Relaxed structures from a DFT study of the reaction Ni(CH2CHCH2)(Cp)* → Ni(CH2CHCH)(Cp)* + H* on Si-terminated NiSi2(111) precovered with 5.2 CH3 per nm²

They can include metastable forms and reference structures, such as a clean host or a free molecule. Learned potentials proposed many of the starting structures, and made any amorphous part.

A slab (C6H18Ni36Si72), relaxed in rev-vdW-DF2 with the first 54 atoms held:
132
Lattice="11.5344 0 0 -5.7672 9.9891 0 0 0 30" pbc="T T F"
Si 0 2.22 6
Si 3.845 2.22 6
Si 7.69 2.22 6
Si -1.922 5.55 6
Si 1.922 5.55 6
Si 5.767 5.55 6
Si -3.845 8.879 6
Si 0 8.879 6
Si 3.845 8.879 6
Ni 1.922 1.11 6.785
Ni 5.767 1.11 6.785
Ni 9.612 1.11 6.785
Ni 0 4.44 6.785
Ni 3.845 4.44 6.785
Ni 7.69 4.44 6.785
Ni -1.922 7.769 6.785
Ni 1.922 7.769 6.785
Ni 5.767 7.769 6.785
Si 0 0 7.57
Si 3.845 0 7.57
Si 7.69 0 7.57
Si -1.922 3.33 7.57
Si 1.922 3.33 7.57
Si 5.767 3.33 7.57
Si -3.845 6.659 7.57
Si 0 6.659 7.57
Si 3.845 6.659 7.57
Si 1.922 1.11 9.139
Si 5.767 1.11 9.139
Si 9.612 1.11 9.139
Si 0 4.44 9.139
Si 3.845 4.44 9.139
Si 7.69 4.44 9.139
Si -1.922 7.769 9.139
Si 1.922 7.769 9.139
Si 5.767 7.769 9.139
Ni 0 0 9.924
Ni 3.845 0 9.924
Ni 7.69 0 9.924
Ni -1.922 3.33 9.924
Ni 1.922 3.33 9.924
Ni 5.767 3.33 9.924
Ni -3.845 6.659 9.924
Ni 0 6.659 9.924
Ni 3.845 6.659 9.924
Si 0 2.22 10.709
Si 3.845 2.22 10.709
Si 7.69 2.22 10.709
Si -1.922 5.55 10.709
Si 1.922 5.55 10.709
Si 5.767 5.55 10.709
Si -3.845 8.879 10.709
Si 0 8.879 10.709
Si 3.845 8.879 10.709
Si -1.895 3.309 12.278
Si 1.951 3.31 12.299
Si 5.796 3.313 12.302
Si -3.814 6.64 12.289
Si 0.03 6.642 12.287
Si 3.876 6.645 12.299
Si -5.737 9.972 12.277
Si -1.89 9.972 12.289
Si 1.954 9.974 12.278
Ni 0.021 2.195 13.038
Ni 7.727 2.197 13.039
Ni -1.889 5.53 13.03
Ni -3.81 8.859 13.027
Ni 0.033 8.86 13.03
Ni 3.879 8.873 13.038
Ni 3.875 2.193 13.06
Ni 1.948 5.535 13.057
Ni 5.806 5.538 13.061
Si 1.945 1.086 13.822
Si 5.808 1.087 13.827
Si 0.027 4.413 13.823
Si 3.878 4.421 13.797
Si 7.73 4.415 13.824
Si -1.888 7.749 13.798
Si 1.959 7.759 13.82
Si 5.8 7.761 13.824
Si 9.644 1.091 13.871
Si 0.047 2.185 15.453
Si 3.901 2.177 15.539
Si 7.753 2.183 15.456
Si -1.868 5.526 15.472
Si 1.969 5.524 15.536
Si 5.833 5.521 15.539
Si -3.781 8.841 15.472
Si 0.047 8.846 15.472
Si 3.9 8.856 15.452
Ni 3.9 4.408 16.042
Ni -1.866 7.737 16.04
Ni 1.963 1.068 16.077
Ni 5.836 1.07 16.085
Ni 0.04 4.4 16.082
Ni 7.761 4.399 16.081
Ni 1.977 7.756 16.077
Ni 5.824 7.753 16.081
Ni 9.669 1.077 16.173
Si -1.868 3.32 16.914
Si 1.974 3.292 16.924
Si 5.827 3.298 16.929
Si -3.778 6.635 16.94
Si 0.044 6.634 16.935
Si 3.898 6.634 16.924
Si -5.696 9.949 16.908
Si -1.868 9.944 16.94
Si 1.958 9.946 16.913
C 1.94 3.247 18.825
C 5.88 3.304 18.83
C -3.796 6.638 18.843
C 0.046 6.63 18.838
C 3.859 6.688 18.825
C -1.872 9.959 18.843
H 4.22 0.95 19.217
H 2.672 2.52 19.202
H 6.656 2.598 19.163
H 0.937 2.934 19.154
H 6.139 4.305 19.201
H -3.107 5.873 19.232
H 0.732 5.861 19.218
H -0.962 6.403 19.213
H 2.861 6.415 19.194
H 6.728 6.425 19.215
H -3.495 7.625 19.22
H 0.366 7.61 19.221
H 4.083 7.714 19.153
H -1.174 9.2 19.227
H -2.882 9.751 19.225
H 4.913 3.01 19.262
H 2.171 4.232 19.257
H 4.594 5.999 19.264
